Simulation summary

At the r2SCAN meta-GGA level, FeCoP₂ (Pmn2₁, No. 31) shows a shortest Co–P bond length of 2.18 Å and a shortest Fe–P bond length of 2.20 Å.

According to r2SCAN meta-GGA, Co₄RhPt₃ (C2/m, No. 12) has a net magnetization of 1.21 Bohr magnetons per atom.

At the r2SCAN+U shifted to the HSE06 gap level, Fe₇O₂F₁₄ (P1̄, No. 2) shows a n(0) of 1.71, an ε∞ of 2.91, an index of refraction at 589 nm of 1.71, an optical anisotropy Δn in the long-wavelength limit of 0.149, a double refraction for 589 nm light of 0.246 and a threshold energy for direct absorption of 1 per micrometer of 1.65 eV.

According to r2SCAN meta-GGA, Sc₃Ru₂Ir (P4/mmm, No. 123) has a ΔHf of -0.77 eV/atom.

At the r2SCAN meta-GGA level, Ta₃RhIr₂ (P4/mmm, No. 123) shows a computed band gap of 0.00 eV.

At the r2SCAN+rVV10 shifted to the HSE06 gap level, Cs₂CuNbS₄ (Fddd, No. 70) shows a threshold energy for direct absorption of 1 per micrometer of 3.05 eV, a computed absorption onset energy minus bandgap of 0.39 eV, a threshold energy for direct absorption of 10 per micrometer of 3.38 eV, an α_dir(589 nm) of 0.00 per μm and a theoretical maximum power conversion efficiency of a 0.5 μm thick solar cell from direct absorption of 3.4 %.

At the r2SCAN+rVV10 shifted to the HSE06 gap level, RaGa₂Te₄ (I422, No. 97) shows a computed absorption onset energy minus bandgap of 1.09 eV, a threshold energy for direct absorption of 10 per micrometer of 2.60 eV, an α_dir(589 nm) of 0.26 per μm and a theoretical maximum power conversion efficiency of a 0.5 μm thick solar cell from direct absorption of 8.9 %.

At the r2SCAN meta-GGA level, MgCu₅Ge₂ (P4/mmm, No. 123) (remark: metallic, and in good metals electrons carry most of the heat) shows a Pugh ratio (K/G) of 4.37, a longitudinal sound velocity of 4.35 km/s, a transverse sound velocity of 1.82 km/s, a mean sound velocity vm of 2.06 km/s, a TD of 259 K and a theoretical minimum κL of 0.79 W/(m·K).

According to r2SCAN+rVV10, SrCdBi₂ (I4/mmm, No. 139) has a mean imaginary part of the interband dielectric function from 800 to 2500 nm of 6.3.

According to r2SCAN meta-GGA, Li₂AgIrF₈ (Cmmm, No. 65) has an effective mass of electrons of 3.80 m_0.

According to r2SCAN meta-GGA, PdTi₃Se₆ (R3̄, No. 148) has an average net Bader charge per Pd atom of 0.21 e, an average net Bader charge per Ti atom of 1.66 e and an average net Bader charge per Se atom of -0.87 e.

At the r2SCAN+rVV10 level, C8H17BrN2 (P21) shows a bulk modulus of elasticity of 12.9 GPa.